formula & space group & system & method & result \\
\hline
Li2SiN2 & I-42d & missing N atom & the study of a defect in DD-RSH-CAM (with r2SCAN's lattice and size correction) & anion-vacancy donor transition level below EC calculated with DD-RSH-CAM 2.40 eV; DD-RSH-CAM acceptor transition level of the defect relative to the valence band maximum 4.86 eV; distance of the deepest charge transition level from the closer band edge, calculated with DD-RSH-CAM 2.40 eV \\
SrMgCl4 & I41/a & missing Cl atom & the study of a defect in DD-RSH-CAM (with r2SCAN+rVV10's lattice and size correction) & anion-vacancy donor transition level below EC calculated with DD-RSH-CAM 2.06 eV; DD-RSH-CAM acceptor transition level of the defect relative to the valence band maximum 6.68 eV; distance of the deepest charge transition level from the closer band edge, calculated with DD-RSH-CAM 2.06 eV \\
orthorhombic CaHfO3 & - & missing O atom & the study of a defect in DD-RSH-CAM (with r2SCAN+rVV10's lattice and size correction) & anion-vacancy donor transition level below EC calculated with DD-RSH-CAM 2.24 eV; distance of the deepest charge transition level from the closer band edge, calculated with DD-RSH-CAM 3.16 eV \\
Be7Al2P2S4Cl6 & C222 & missing Cl atom & the study of a defect in DD-RSH-CAM (with r2SCAN+rVV10's lattice and size correction) & anion-vacancy donor transition level below EC calculated with DD-RSH-CAM 0.86 eV; DD-RSH-CAM acceptor transition level of the defect relative to the valence band maximum 4.02 eV; distance of the deepest charge transition level from the closer band edge, calculated with DD-RSH-CAM 0.86 eV \\
orthorhombic NaTaO3 & Pnma & missing O atom & the study of a defect in DD-RSH-CAM (with r2SCAN's lattice and size correction) & anion-vacancy donor transition level below EC calculated with DD-RSH-CAM 0.11 eV; distance of the deepest charge transition level from the closer band edge, calculated with DD-RSH-CAM 0.55 eV \\
AcSCl & F-43m & missing S atom & the study of a defect in DD-RSH-CAM (with r2SCAN+rVV10's lattice and size correction) & anion-vacancy donor transition level below EC calculated with DD-RSH-CAM 1.09 eV; distance of the deepest charge transition level from the closer band edge, calculated with DD-RSH-CAM 1.37 eV \\
SrCN2 & Pa-3 & missing N atom & the study of a defect in DD-RSH-CAM (with r2SCAN+rVV10's lattice and size correction) & anion-vacancy donor transition level below EC calculated with DD-RSH-CAM 2.14 eV; DD-RSH-CAM acceptor transition level of the defect relative to the valence band maximum 5.68 eV; distance of the deepest charge transition level from the closer band edge, calculated with DD-RSH-CAM 2.14 eV \\